Calculated properties

r2SCAN+rVV10 predicts that the reaction Ni(N2H4)* + 2 Cl* → Ni vacancy + NiCl2(N2H4)(g) at a top Ni atom (originally bonded to 5 Cl) on NiCl2(10-14) (1.44 nm² cell) (remark: not checked against measurements) has a desorption energy of the volatile etch product of 3.43 eV.
r2SCAN+rVV10 gives one Al atom on free-standing monolayer 1H-MoS2 with one S vacancy in the upper face (remark: this method missed its lab check) a −ΔE_ads at the most stable site, relative to the free atom of 2.97 eV, an E_TS (through-sheet penetration, free atom = 0) of 1.20 eV, an energy of the Al atom at its global minimum site, bulk Al as reference of 0.77 eV, an energy of the penetration transition state referenced to bulk Al of 4.94 eV, a ΔE at the most stable site, relative to an adatom on the defect-free sheet of -1.39 eV and an E_TS for penetration vs. adatom on the pristine sheet of 2.78 eV.
PBEsol on HSE06 geometries gives a defect pair of a carbon dopant on a silicon site and a carbon dopant on a silicon site in α-quartz SiO2 (space group P3_221) (charge +1, spin 1/2, about C1 symmetry, nucleus: Si with 4 O at 1.61 Å, 3.53 Å from the atom with the most spin) a Voronoi spin population of the atom of 0.000 electrons.
DFT (r2SCAN) predicts that C replacing Si at the (112)[1-10] STGB in C11b WSi2 (solute concentration at the boundary of 1 atom/0.82 nm²) (remark: not checked against measurements) has an effect of solute on work of separation, per solute atom, Rice-Wang (positive = cohesion-enhancing, negative = embrittling), ground-state solute site on either fracture surface of 0.81 eV, a work of separation with solute minus that without, per area (solute at the most stable site of either fracture surface) of 0.16 J/m2 and an E_seg^FS (substitutional in bulk WSi2 → lowest-energy site on either fracture surface, negative = bound) of -2.27 eV.
DFT (r2SCAN) gives TaN (space group P-6m2) (WC prototype, isotropic in-plane tensile strain in (10-10), out-of-plane dimension relaxed) a d(Ta–N) of the most stretched bond at biaxial strain ε = 0% of 2.226 Å, a d(Ta–N) of the most stretched bond at biaxial strain ε = 0.8% of 2.239 Å, a d(Ta–N) of the most stretched bond at biaxial strain ε = 2% of 2.260 Å, a d(Ta–N) of the most stretched bond at biaxial strain ε = 4% of 2.298 Å, a d(Ta–N) of the most stretched bond at biaxial strain ε = 6% of 2.337 Å and a d(Ta–N) of the most stretched bond at biaxial strain ε = 8% of 2.377 Å.
rev-vdW-DF2 predicts that subsurface interstitial H under the Al/Ir-terminated IrAl(110) surface (2.0 H atoms/nm², most stable site 2.15 to 4.3 Å deep) has a vibrational wavenumber of H in the frozen host (lowest of its three modes) of 583 cm^-1, a H vib. freq. (fixed host, 2nd highest of 3 modes) of 747 cm^-1 and a H vib. freq. (fixed host, max. of 3 modes) of 1998 cm^-1.
r2SCAN-D4//PBE0-D3(BJ) gives the gas-phase reaction Al2I6 → 2 AlI3 (remark: not checked against measurements) a dissociation enthalpy (T = 298 K) of 97.4 kJ/mol.
hybrid DFT (HSE06) gives a near-interface H interstitial at coherently strained Al0.25Ga0.75N on GaN(0001) (5.0 Å into the Al0.25Ga0.75N from interface 1, the Ga face, (0001), of GaN against Al0.25Ga0.75N, bonded to 1 N at charge +1, bonded to 1 Al + 2 Ga at charge -1) (remark: one site in one model; a metastable level; this method missed its lab check) an E_T,vert(0→-1) − E_V(GaN) of 3.11 eV, an E_relax after vertical transition (0 → -1) of 1.14 eV, an E_T,vert(-1→0) − E_V(GaN) of 1.00 eV, an E_relax after vertical transition (-1 → 0) of 0.97 eV and a mass-weighted atomic displacement on charge capture or emission, ΔQ (0/-1) of 2.0 amu^½ Å.
HSE06 on r2SCAN+rVV10 geometries gives tetragonal-phase Hf0.5Zr0.5O2 with space group P42/nmc (lattice-matched to the polar phase's (111) plane under -1% biaxial strain, own minimum-energy orientation, cation disorder from a single Hf16Zr16O64 SQS) (remark: the same calculation in r2SCAN+rVV10 missed its lab check) a film energy relative to the polar orthorhombic phase (Pca2_1) film of 48.5 meV per formula unit.
optB88-vdW//rev-vdW-DF2 gives the reaction Al(CH3CH(CH2)CH3)(N(CH3)2)* → Al(N(CH3)2)* + CH3CH(CH2)CH3* on Al/Sc-terminated Al3Sc(111) (remark: this method puts whole depositions too far uphill) a reaction energy at infinite separation of the adsorbed species of 0.74 eV.
ωB97M-V//r2SCAN+rVV10 gives the reaction [C2H2N3]* + HfCp(NMe2)3 → NMe2* + [C2H2N3]Hf(C5H5)(NMe2)2 (HfCp(NMe2)3 = (cyclopentadienyl)tris(dimethylamido)hafnium) at a full inhibitor layer of 1,2,4-triazole (bound by triazole + NH2* → C2H2N3* + NH3; 3.4 per nm²) on amorphous Si3N4 film surface with NH2 and NH site densities of 4.3 and 4.3 nm⁻², respectively (1.16 nm² supercell) (remark: not checked against measurements; its edge-sharing tetrahedra may be unusually reactive; one patch of a glass that a learned potential made; the separated products may be too high; the slab has a lower form) an energy of the separated products relative to the separated reactants of -0.93 eV.
DFT (r2SCAN) gives polar orthorhombic (Pca21) Hf0.5Zr0.5O2 with Mg on 3.12% of the cation sites and compensating vacancies on 1.56% of the O sites ((111) film at +2% biaxial strain, one quasi-random Zr16Hf15MgO63 cell) (remark: not checked against measurements) a mean static relative permittivity at constant strain of 26.5, an ε_zz^S (static, z along the film normal) of 24.8, a direction-averaged optical permittivity of 4.79, a static k value along the long a-axis at fixed strain of 21.3, an ε_b at fixed strain (static) of 28.8 and a κ along the polar axis c (static, fixed strain) of 29.3.
LAK ΔSCF on r2SCAN geometries predicts that an O atom (of a hydroxyl; neighbours Ga at 1.89 Å (which has 4 O), Zn at 2.04 Å (5 O); H at 1.005 Å; 1.0 Å from the defect) at interstitial H (charge +1; as a hydroxyl; nearest metals Zn at 2.3 Å, Ga at 2.4 Å, Zn at 2.9 Å, Zn at 3.0 Å and In at 3.0 Å) in amorphous oxide with a metal composition of In:Ga:Zn = 2:1:1 (remark: a learned potential made the glass; the structure isn't a minimum in HSE06; without the cell's charged background, about 0.2 eV higher per unit of positive charge) has a XPS chemical shift ΔE_b of the O 1s level relative to its mean in the defect-free film of 1.34 eV.
DD-PBE0 on HSE06 geometries predicts that substitutional molybdenum in diamond cubic Si (charge -1, spin 1/2, about D2d symmetry, nucleus: Si with 4 Si at 2.35 to 2.36 Å, 4.51 Å from the atom with the most spin, mean of 8 alike) (remark: the isotropic part lacks core polarization) has an isotropic hyperfine interaction with the ²⁹Si nucleus of 1.57 MHz and a silicon-29 dipolar hyperfine coupling constant (A∥ − A_iso)/2 of -0.20 MHz.
LAK on r2SCAN geometries gives an O atom (bonded to 1 In and 3 Ga; to 1 In and 2 Ga without the defect; 2.40 Å from the defect) at interstitial H (charge -1; as H on metal; nearest metals Ga at 1.7 Å, Zn at 1.8 Å, Ga at 2.5 Å, In at 2.9 Å and In at 3.2 Å) in amorphous InGaZnO4 generated with a cooling rate of 3 K/ps (remark: such values missed their lab check; a learned potential made the glass; usually not the lowest form at this charge) a nuclear quadrupole coupling constant C_Q of ¹⁷O of -3.58 MHz.
LAK on r2SCAN geometries gives an O atom (bonded to 3 In at 2.02 to 2.07 Å) in amorphous In-Ga oxide (In:Ga = 3:1) (defect-free, quenched sample 4) (remark: such values missed their lab check; a learned potential made the glass) a nuclear quadrupole coupling constant C_Q of ¹⁷O of 5.41 MHz.
HSE06 ΔSCF on r2SCAN+rVV10 geometries gives a surface O atom (bonded to Al, and to Si of the adsorbate; accepting an H bond from O; level with the adsorbate-free surface's top heavy atom) beside the adsorbed product of the step O-H* + SiMe3(NMe2) → O-SiMe3* + HNMe2 on hydroxylated α-Al2O3(1-102) surface with 4.1 terminal and 4.1 bridging OH groups per nm² (0.82 nm⁻² coverage) (remark: its lab check passed, but had no case like this; the product may have lower forms) an E_B(O 1s) (adsorbate-free surface E_vac = 0, calibrated to one experimental line) of 535.21 eV and an O 1s binding energy shift relative to the substrate peak of -0.55 eV.
DFT (r2SCAN) gives an O atom (bonded to 2 In and 1 Ga; 2.30 Å from the defect) at an O vacancy holding one H (charge +1; as H on metal; the missing O was bonded to 2 In and 1 Ga; nearest metals Ga at 1.9 Å, In at 2.0 Å, In at 2.1 Å, Ga at 3.4 Å and In at 3.6 Å) in amorphous InGaO_x (In/Ga = 2/1) (remark: such values missed their lab check; a learned potential made the glass) a nuclear quadrupole coupling constant C_Q of ¹⁷O of 3.63 MHz and a quadrupole asymmetry parameter η of 0.68.
r2SCAN-D4//ωB97X-D3(BJ) gives the gas-phase dissociative ionization e⁻ + TaMe5 → TaMe4⁺ + CH3 + 2 e⁻ (remark: not checked against measurements) a thermodynamic threshold energy at 0 K of 7.77 eV.
r2SCAN+rVV10//rev-vdW-DF2 gives the reaction N(CH3)2* → CH3NCH2* + H* on Si-terminated CoSi2(111) (remark: the same calculation in rev-vdW-DF2 missed its lab check) a barrier height from the adsorbed reactant to the transition state of 1.34 eV.
DFT (r2SCAN) predicts that P-doped SiGe (F-43m, 6.25% of Ge sites substituted, 1.5×10²¹ cm⁻³) (ordered alloy supercell, periodic charge-neutral doping, pristine r2SCAN lattice constants) (remark: the same calculation in HSE06 missed its lab check) has an optical effective mass change with SOC relative to the value without SOC (undoped host, rigid bands, equal electron count) of 0.0 %.
RPBE//rev-vdW-DF2 predicts that the Langmuir–Hinshelwood step cyclo[C(CH2CH3)(O)CHCHCHCHCH](a) + O(a) → cyclo[C(CH2CH3)(O)CCHCHCHCH](a) + OH(a) over Mo(321) (remark: not checked against measurements) has a reaction energy at infinite separation of the adsorbed species of 0.73 eV.
B2GP-PLYP-D3(BJ)//ωB97X-D3(BJ) predicts that the gas-phase dissociative electron attachment e⁻ + SiH3(OtBu) → SiH3⁻ + OtBu (remark: not checked against measurements) has a thermodynamic threshold energy at 0 K of 3.52 eV.
hybrid DFT (HSE06) predicts that Cu on Hf's site in monoclinic HfO2 (space group P21/c) (charge -1, spin 1, about C1 symmetry, nucleus: O with 3 Hf at 2.11 to 2.21 Å and 1 Cu at 2.31 Å, 2.31 Å from the atom with the most spin) (remark: the ground state is unsure) has a smallest-magnitude principal value of the ¹⁷O hyperfine tensor of -6.24 MHz, a ¹⁷O HFC principal value A_ii (second largest in magnitude) of -6.35 MHz, a principal component of A(¹⁷O) with the largest absolute value of -22.4 MHz and a core contribution to the ¹⁷O Fermi contact term of 4.17 MHz.